With LDA, we obtain for the (110) face of CrB4 (#71) (film thickness 7.2 Å) (remark: doubtful) a specific surface energy of 2.84 J m⁻². With PBEsol, we obtain for a neutral Si vacancy (site 2 of 2) in Si (Cmcm) (under +1% of biaxial strain in the (11-20) plane, 32-atom cell, from the pure elements) a ΔEf of 3.01 eV. With r2SCAN, we obtain for the (110) face of 3C-SiC (#216) (H-passivated thin film, t = 9.3 Å) an EA of 2.88 eV. With TPSS, we obtain for HgCdCs2Cl6 (#225) an E_f of -1.35 eV atom⁻¹. With rev-vdW-DF2, we obtain for a neutral Te interstitial in WMoTe4 (P-3m1) (36-atom cell) a theoretical widest band gap in the vicinity of the Fermi level of 0.395 eV and a theoretical energy of the lowest unoccupied state relative to the highest occupied state of 0.395 eV. With HSE06+D3(BJ), we obtain for a 2D form of SnS2 an ionization potential (IP) of 7.43 eV. Calculations on a neutral N interstitial in WV6N7 (R-3) (28-atom cell, from the pure elements) with PET-OMat-S (machine-learned potential) yield a ΔEf of 4.08 eV. Calculations on the (11-20) face of In3P2As (#156) (film thickness 4.2 Å) with PBEsol yield an ionization potential (IP) of 5.24 eV. Calculations on the (001) face of TiGeO4 (#14) (film thickness 4.9 Å) with TPSS yield an ionization potential (IP) of 7.14 eV. With r2SCAN, we obtain for SnZnAsP (#9) a mean nearest-neighbour (NN) distance of zinc for a coordination number of 4 of 2.423 Å. Calculations on Pb2TeSe (P4/mmm) with rev-vdW-DF2 yield a crystal density of 8.027 g cm⁻³, a mean nearest-neighbour distance of 3.178 Å, a mean nearest-neighbour (NN) distance of selenium for a coordination number of 6 of 3.179 Å and a mean nearest-neighbour (NN) distance of tellurium for a coordination number of 6 of 3.179 Å. Calculations on Br_S (next to 1 Ge and 2 Sn) in SnGeS3Se (#12) (1 out of 12) with r2SCAN yield an a-axis length of 12.65 Å, a b-axis lattice constant of 7.132 Å, a c of 7.432 Å, an average bond length at the dopant site (3 nearest neighbors) of 2.883 Å and a per-atom volume change ΔV/V0 of 1.808 %.